Calculated properties

[hybrid DFT (HSE06)] α-quartz silicon dioxide, F_O–Ge_Si center, most favourable atomic arrangement for each defect charge (remark: not checked against measurements): (+1/0) thermodynamic transition level above the valence band edge = 3.98 eV, pressure dependence of the (+1/0) level above E_V, d(E_T − E_V)/dP = 152 meV/GPa, pressure coefficient of the (+1/0) transition level relative to the conduction band, as depth below the CBM = -47 meV/GPa
[r²SCAN+rVV10] bare monoclinic ZrO2(-111), reaction SiH3(NiPr2) → SiH3* + NiPr2* (dissociative adsorption), 1.33 nm² cell (remark: not checked against measurements): E_ads before reaction (negative = bound) = -1.35 eV, product energy relative to the isolated reactants = -1.47 eV, energy of reaction from the separated reactants to the product, minimized over the sites tried = -1.56 eV
[DFT (r2SCAN)] amorphous oxide with a metal composition of In:Ga:Zn = 3:1:2, In atom (bonded to 6 O; 3.97 Å from the defect) at interstitial H (charge -1; as H on metal; nearest metals In at 1.8 Å, Zn at 2.0 Å, Ga at 2.7 Å, In at 2.8 Å and Zn at 2.9 Å) (remark: such values missed their lab check, which had only other elements; a learned potential made the glass; usually not the lowest form at this charge; includes a lasting rearrangement of the glass): ¹¹⁵In quadrupolar coupling constant C_Q = 177 MHz, electric-field-gradient (EFG) asymmetry η = 0.86
[r²SCAN+rVV10//rev-vdW-DF2] elementary step Rh(PF₃)₂* + * → Rh(PF₃)* + PF₃* on Rh(100) (remark: this method puts whole depositions too far uphill; a ligand is bound by another atom than usual): reaction energy for separately adsorbed reactants and products = -0.04 eV
[DFT (r2SCAN)] monoclinic hafnium dioxide (space group P2₁/c), La_Hf–S_O center, charge +1, on the O site with 3 Hf at 2.04 to 2.14 Å, atom: S with 1 O at 1.72 Å, 4 Hf at 2.52 to 3.31 Å and 1 La at 3.23 Å, part of the defect: ground-state q_Bader(S) = -0.15 e
[r²SCAN+rVV10] initially bare bixbyite Y2O3(111), after replacing 4.6 O per nm² by 2 Br each, 1.94 nm² cell (remark: a rebuilt layer, which a real surface needn't reach): VBM of the upper half of the slab vs. vacuum = -7.35 eV, local LUMO energy in the slab's upper half (vacuum level as zero) = -3.38 eV
[PBEsol ΔSCF on r²SCAN+rVV10 geometries] clean (010) face of orthorhombic NiSi (Pnma, shortest axis b), surface Si atom (bonded to 4 Ni and Si, and to O of the adsorbate; level with the adsorbate-free surface's top heavy atom) beside intact adsorbed tBuOH, coverage 0.89 × 10¹⁴ cm⁻² (remark: its lab check passed, but had no case like this; the thin slab distorts; the surface is metastable, as it has a lower form): Si 2p3/2 binding energy (referenced to the Fermi level, calibrated to one measured line) = 100.20 eV, Si 2p3/2 chemical shift referenced to the substrate's own Si 2p3/2 line = 0.44 eV
[LAK on r²SCAN geometries] amorphous oxide of In and Ga in the atomic ratio 1:1, O atom (neighbours Ga at 1.84 Å (which has 3 O), In at 2.15 Å (6 O), In at 2.16 Å (5 O); 2.44 Å from the defect) at an O vacancy holding one H (charge -1; as H on metal; the missing O was bonded to 2 In and 1 Ga; nearest metals Ga at 1.5 Å, In at 1.8 Å, In at 2.3 Å, Ga at 3.0 Å and Ga at 3.3 Å) (remark: such values missed their lab check; a learned potential made the glass; it may ionize in a larger cell; metals trap two of the electrons, and in HSE06 such forms are almost never as stable as charge +1; the sign means little, as η is near 1): ¹⁷O NMR quadrupolar coupling parameter C_Q = 4.10 MHz, electric-field-gradient (EFG) asymmetry η = 0.92
[DD-RSH-CAM] GaAl₇N₈ (space group Cm), Nb_Ga, alloy with an ordered atomic arrangement: nearest-neighbor Nb-N distance (charge state +2) = 1.92 Å, Nb off-site displacement, q = +2 = 0.05 Å, nearest-neighbor Nb-N distance (charge state +1) = 1.95 Å, Nb off-site displacement, q = +1 = 0.15 Å, nearest-neighbor Nb-N distance (charge state 0) = 2.04 Å, Nb off-site displacement, q = 0 = 0.24 Å
[DFT (r2SCAN)] Al7BN8 (space group Cm), Nb on Al's site, an ordered alloy, on the 4b site with 4 N neighbours at a mean 1.90 Å: QTAIM charge of the Nb atom with the defect in the +2 charge state = 2.39 e, QTAIM charge of the Nb atom with the defect in the +1 charge state = 2.07 e, QTAIM charge of the Nb atom with the defect in the -2 charge state = 0.88 e
[DFT (PBEsol)] HfO₂:(Si,Ce) in the polar Pca2₁ phase, on 3.12% and 3.12% of cation sites respectively, fully relaxed, one Hf₃₀SiCeO₆₄ SQS, uniform shift-across (SA) switching path through Pbcm, O passing through the cation planes (remark: not checked against measurements): energy barrier for polarization reversal = 171.3 meV per formula unit, ΔE(reversed − initial), same dopant site occupancy = 1.5 meV per formula unit, half the switched polarization along c = 73.5 μC cm⁻²
[HSE06 on r²SCAN geometries] amorphous In-Ga oxide (In:Ga = 1:5), O atom (bonded to 1 In and 2 Ga; 3.55 Å from the defect) at interstitial H (charge +1; as a hydroxyl; nearest metals Ga at 2.3 Å, Ga at 2.5 Å, Ga at 2.7 Å, In at 2.9 Å and In at 3.1 Å) (remark: such values missed their lab check; a learned potential made the glass): ¹⁷O NMR quadrupolar coupling parameter C_Q = 4.58 MHz
[TASK] O_i near the SiO₂/Si-strained Si₀.₇₅Ge₀.₂₅(001) interface, d = 2.4 Å from interface 1 into a-SiO₂, bonding: 2 Si (q = 0), 2 Si (q = -2) (remark: one site in one model; the defect moves or rebonds away from this site; its depth differs with its charge; the same calculation in HSE06 missed its lab check): effective correlation energy U_eff at charge state -1 = 0.54 eV
[ωB97M-V on a saddle from the learned potential OrbMol-v2] gas-phase reaction IrF₆ + CH₃SH → Ir(CH₃S)F₅ + HF (remark: not checked against measurements; DFT didn't confirm this saddle; strong spin-orbit coupling is left out): transition-state electronic energy relative to the separated reactants (quartet path, step 1 of 2) = -75.2 kJ/mol
[RPBE//r²SCAN+rVV10] amorphous InGaZnO4 with 6.9 OH per nm², reaction O-SiMe2(NMe2)* + H2O → O-SiMe2(OH)* + HNMe2 (co-reactant's ligand exchange; following O-H* + SiMe2(NMe2)2 → O-SiMe2(NMe2)* + HNMe2; the grafted Si is bonded to one O of the surface), 1.16 nm² cell (remark: not checked against measurements; includes a rearrangement after desorption; one patch of a glass that a learned potential made; the by-product is still bonded): E_des of the gas-phase product = -1.49 eV
[RPBE on r²SCAN geometries] RuSi (space group Pm-3m), Na migration by the vacancy mechanism, on Ru's site, paired with a vacancy of Ru (remark: the same calculation in r2SCAN missed its lab check; an upper bound; sensitive to the numerical settings): diffusion activation energy at constant vacancy concentration = 3.11 eV